First-principles data

Formula, System, Theory, "Q_Bader(Ho), mean [e]", "Q_Bader(Hf), mean [e]", "Q_Bader(Zr), mean [e]", "Q_Bader(O), mean [e]"
tetragonal (P42/nmc) Hf0.5Zr0.5O2 with Ho on 12.5% of the cation sites and compensating vacancies on 3.12% of the O sites, "stress-free, one quasi-random Hf14Zr14Ho4O62 cell", r²SCAN+rVV10, 2.22, 2.73, 2.69, -1.37